* non-crystalline In–Ga–Zn oxide with [In]:[Ga]:[Zn] = 1:4:1, H atom (neighbours Ga at 1.58 Å (which has 3 O), In at 2.41 Å (5 O); nearest O at 2.76 and 2.78 Å) at an O vacancy holding one H (charge +1; as H on metal; the missing O was bonded to 1 In, 2 Ga and 1 Zn; nearest metals Ga at 1.8 Å, In at 2.3 Å, Ga at 2.8 Å, Zn at 2.9 Å and Zn at 3.2 Å): LAK on r²SCAN geometries (remark: such values missed their lab check, which had only other elements; a learned potential made the glass) C_Q (e²qQ/h) of ²H 0.071 MHz, EFG asymmetry parameter η 0.16
* non-crystalline In–Ga–Zn oxide with [In]:[Ga]:[Zn] = 10:1:1, H atom (of a hydroxyl; nearest O at 1.043 and 1.42 Å; its O has In at 2.01 Å (which has 5 O), In at 2.16 Å (6 O), In at 2.49 Å (5 O)) at interstitial H (charge +1; as a hydroxyl; nearest metals In at 2.5 Å, In at 2.6 Å, In at 2.6 Å, In at 2.7 Å and In at 3.2 Å): r2SCAN (remark: such values missed their lab check, which had only other elements; a learned potential made the glass) C_Q (e²qQ/h) of ²H 0.113 MHz, EFG asymmetry parameter η 0.09
* amorphous In-Ga-Zn oxide (In:Ga:Zn = 1:1:2), H atom (neighbours Zn at 1.62 Å (which has 3 O), Zn at 1.66 Å (3 O), In at 2.37 Å (4 O); nearest O at 2.86 and 2.90 Å) at an O vacancy holding one H (charge -1; as H on metal; the missing O was bonded to 1 In, 1 Ga and 2 Zn; nearest metals In at 2.0 Å, Zn at 2.0 Å, Zn at 2.1 Å, Ga at 2.2 Å and Zn at 3.4 Å): r2SCAN (remark: such values missed their lab check, which had only other elements; a learned potential made the glass; metals trap two of the electrons, and in HSE06 such forms are almost never as stable as charge +1; the sign means little, as η is near 1) C_Q (e²qQ/h) of ²H 0.055 MHz, EFG asymmetry parameter η 0.95
* amorphous InGaZnO4 of low density (5.24 g/cm³), H atom (neighbours Zn at 1.65 Å (which has 3 O), Ga at 1.96 Å (3 O); nearest O at 2.52 and 2.55 Å) at an O vacancy with one H 2.1 Å away (charge -1; as H on metal; the missing O was bonded to 2 Ga and 1 Zn; the metals nearest to the vacant site are Ga at 1.4 Å, Ga at 1.4 Å, Zn at 1.9 Å, Ga at 3.8 Å and In at 3.8 Å): HSE06 on r²SCAN geometries (remark: such values missed their lab check, which had only other elements; a learned potential made the glass; metals trap two of the electrons, and in HSE06 such forms are almost never as stable as charge +1) C_Q (e²qQ/h) of ²H 0.042 MHz, EFG asymmetry parameter η 0.61
* non-crystalline In-Ga oxide of metal composition In:Ga = 2:1, H atom (neighbours In at 1.83 Å (which has 4 O), In at 2.37 Å (5 O); nearest O at 2.59 and 2.63 Å) at an O vacancy holding one H (charge -1; as H on metal; the missing O was bonded to 4 In; nearest metals In at 2.0 Å, In at 2.2 Å, In at 2.4 Å, In at 2.6 Å and Ga at 3.4 Å): LAK on r²SCAN geometries (remark: such values missed their lab check, which had only other elements; a learned potential made the glass; it may ionize in a larger cell; metals trap two of the electrons, and in HSE06 such forms are almost never as stable as charge +1; includes a lasting rearrangement of the glass) C_Q (e²qQ/h) of ²H 0.053 MHz, EFG asymmetry parameter η 0.17
* non-crystalline In–Ga–Zn oxide with [In]:[Ga]:[Zn] = 3:1:1, H atom (neighbours Zn at 1.63 Å (which has 3 O), In at 1.77 Å (4 O); nearest O at 2.36 and 2.53 Å) at an O vacancy holding one H (charge -1; as H on metal; the missing O was bonded to 2 In and 2 Zn; nearest metals Zn at 1.7 Å, In at 1.9 Å, Zn at 2.2 Å, In at 2.4 Å and Zn at 3.3 Å): r2SCAN (remark: such values missed their lab check, which had only other elements; a learned potential made the glass; it may ionize in a larger cell; metals trap two of the electrons, and in HSE06 such forms are almost never as stable as charge +1) C_Q (e²qQ/h) of ²H 0.094 MHz, EFG asymmetry parameter η 0.20
* non-crystalline In-Zn oxide of metal composition In:Zn = 1:2, H atom (of a hydroxyl; nearest O at 0.974 and 1.98 Å; its O has Zn at 2.04 Å (which has 4 O), In at 2.16 Å (6 O), Zn at 2.20 Å (5 O)) at interstitial H (charge +1; as a hydroxyl; nearest metals Zn at 2.4 Å, Zn at 2.5 Å, Zn at 2.5 Å, In at 2.6 Å and Zn at 2.6 Å): HSE06 on r²SCAN geometries (remark: such values missed their lab check, which had only other elements; a learned potential made the glass) C_Q (e²qQ/h) of ²H 0.272 MHz, EFG asymmetry parameter η 0.04
* amorphous In-Ga-Zn oxide (In:Ga:Zn = 1:2:1), H atom (neighbours Zn at 1.64 Å (which has 4 O), In at 2.00 Å (4 O); nearest O at 2.63 and 2.73 Å) at an O vacancy holding one H (charge -1; as H on metal; the missing O was bonded to 1 In, 1 Ga and 1 Zn; nearest metals Ga at 1.6 Å, Zn at 1.7 Å, In at 2.5 Å, Zn at 3.2 Å and Ga at 3.2 Å): r2SCAN (remark: such values missed their lab check, which had only other elements; a learned potential made the glass; metals trap two of the electrons, and in HSE06 such forms are almost never as stable as charge +1) C_Q (e²qQ/h) of ²H 0.047 MHz, EFG asymmetry parameter η 0.61